Simulation summary

Q: What does DFT (r2SCAN) give for erbium ruthenium germanide (ErRuGe) [Pnma, orthorhombic]?
A: The elastic constant (C11) is 211 GPa, the elastic constant (C12) is 88.8 GPa, the elastic constant (C13) is 90.6 GPa, the elastic constant (C22) is 211 GPa, the elastic constant (C23) is 135 GPa and the elastic constant (C33) is 199 GPa.

Task: estimate the DFT (r2SCAN) result for Ba3Cu2Fe2O5Se2 [I4/mmm, tetragonal].
Answer: elastic constant (C11) 160 GPa, elastic constant (C12) 86.5 GPa, elastic constant (C13) 61.1 GPa, elastic constant (C33) 116 GPa, elastic constant (C44) 45.9 GPa and elastic constant (C66) 74.0 GPa